Simulation summary

formula	space group	system	theory	result
AgHg2InSe4 (31-3) surface	Cm	-	r2SCAN+rVV10	surface energy σ 0.35 J m-2
MgZrO3	R-3	-	RPA on RPBE's orbitals, for r2SCAN's lowest face	RPA surface energy 1.08 J m-2
Zr6As2O	C2/m	F in an interstitial position	DFT-PBEsol	binding energy (BE) of one additional F atom 3.43 eV; volume change on inserting one F atom 3.3 Å³; change in the cell's net magnetic moment due to a single fluorine interstitial 0.00 μ_B
ordered ZnSn0.5Si0.5P2	I-4	Au-on-Zn substitution	the study of a defect (r2SCAN, against HSE06's band edges)	defect formation energy E_f (EF at midgap, most favorable chemical potentials) 0.56 eV; mid-gap defect formation energy minimised over sites and allowed chemical potentials 0.56 eV